With r2SCAN+rVV10, we obtain for NH₄La(C₂O₄)(SO₄)·H₂O (#14) an avg. Bader vol. (N) of 14.7 Å3, an avg. Bader vol. (H) of 2.4 Å3, an avg. Bader vol. (La) of 17.9 Å3, an avg. Bader vol. (C) of 4.5 Å3, an avg. Bader vol. (S) of 3.5 Å3 and an avg. Bader vol. (O) of 16.0 Å3.
With DFT (r2SCAN), we obtain for MgGaAlF6 (P312) an elastic stiffness C11 of 100 GPa, an elastic stiffness C12 of 49.9 GPa, an elastic stiffness C13 of 26.5 GPa, an elastic stiffness C33 of 45.8 GPa, an elastic stiffness C44 of 10.4 GPa and an elastic stiffness C15 of 3.6 GPa.